According to PBE, Sr2RuPbO6 (space group I4/m) has a density of states at the Fermi energy of 0.217 states/eV per atom, an electron spin polarization in an energy window around EF of -52.82 % and a largest local magnetic moment (spin contribution) of 1.718 μ_B. According to r²SCAN+rVV10, SrZr₃O₆ (space group P4/mmm) (lattice fixed to that of SrTi₃O₆) (remark: doubtful) has a density of states at the Fermi energy of 0.437 states/eV per atom. According to PBE, Mg₃Al₄ (space group C2/m) ((001) in-plane biaxial strain of +1%) has a density of states at the Fermi energy of 0.364 states/eV per atom. At the optB88-vdW level, GaP (space group I4mm) (under an applied pressure of 1.5 GPa) shows a density of states at the Fermi energy of 0.378 states/eV per atom and a Fermi-surface average of vF of 8.126 10⁵ m/s. At the r2SCAN level, Pb₂SbVO₆ (space group P4/mmm) shows a density of states at the Fermi energy of 0.262 states/eV per atom, an electron spin polarization in an energy window around EF of 84.02 % and a largest local magnetic moment (spin contribution) of 1.356 μ_B. At the PBEsol level, CsYGa₄H₄ (space group P2/m) shows a density of states at the Fermi energy of 0.095 states/eV per atom. At the r²SCAN+D3(BJ)-ATM level, TiMoS₄ (space group P-6m2) (under an applied pressure of 0.5 GPa) shows a density of states at the Fermi energy of 0.169 states/eV per atom. According to revPBE, SnGe (space group F-43m) (at 6 GPa) has a density of states at the Fermi energy of 0.009 states/eV per atom.